Computed values

HSE06 predicts that erbium incorporated on the tin sublattice in monoclinic SrSn₂Cl₆·5H₂O (C2/c, monoclinic) (remark: 4f levels left out) has a transition level above valence band (+1/-1) of 3.30 eV and a transition level below conduction band (+1/-1) of 1.52 eV.
HSE06 predicts that substitutional lithium on the mercury site (Li$_\text{Hg}$) in HgCd$_2$Te$_3$ (Cmc2$_1$) has a transition level above valence band (0/-1) of 0.04 eV and a transition level below conduction band (0/-1) of 1.02 eV.
HSE06 predicts that a cadmium vacancy (V$_\text{Cd}$) in CsRb$_2$CdH$_5$ (I4/mcm) has a transition level above valence band (+2/0) of 1.70 eV, a transition level below conduction band (+2/0) of 2.09 eV, a transition level above valence band (0/-2) of 3.05 eV and a transition level below conduction band (0/-2) of 0.74 eV.
r²SCAN+rVV10 with HSE06 band edges predicts that a hydrogen vacancy (V$_\text{H}$) in C$_4$H$_6$N$_7$NaO$_2$ (P2$_1$/c) (4e site (0.49, 0.59, 0.25)) has a transition level above valence band (+1/0) of 2.76 eV, a transition level below conduction band (+1/0) of 2.27 eV, a transition level above valence band (0/-1) of 4.21 eV and a transition level below conduction band (0/-1) of 0.82 eV.
r²SCAN with HSE06 band edges predicts that substitutional chlorine on the oxygen site (Cl$_\text{O}$) in Al$_2$Sn(BO$_3$)$_2$F$_2$ (I4$_1$/amd) (on the 32i (0.1, 0.13, 0.72) site) has a transition level above valence band (+1/0) of 3.65 eV, a transition level below conduction band (+1/0) of 1.68 eV, a transition level above valence band (0/-1) of 3.69 eV and a transition level below conduction band (0/-1) of 1.64 eV.
r²SCAN with HSE06 band edges gives a vacant Te site in Ba1 O7 Te2 Zn1 (No. 40) (site 4b at 0.25 0.43 0.25) (remark: further charges may be stable) a transition level above valence band (+2/+1) of 0.24 eV, a transition level below conduction band (+2/+1) of 3.33 eV, a transition level above valence band (+1/0) of 1.63 eV and a transition level below conduction band (+1/0) of 1.94 eV.
HSE06 predicts that an interstitial zinc atom (Zn$_\text{i}$) in 2H-WS$_2$ (remark: further charges may be stable) has a transition level above valence band (+2/+1) of 0.59 eV, a transition level below conduction band (+2/+1) of 1.00 eV, a transition level above valence band (+1/0) of 0.97 eV and a transition level below conduction band (+1/0) of 0.61 eV.
r²SCAN with HSE06 band edges gives S vacancy in Y2OS2 (P21/c) (site 4e at 0.42 0.22 0.47) (remark: further charges may be stable) a transition level above valence band (+2/+1) of 2.16 eV, a transition level below conduction band (+2/+1) of 1.42 eV, a transition level above valence band (+1/0) of 2.80 eV and a transition level below conduction band (+1/0) of 0.78 eV.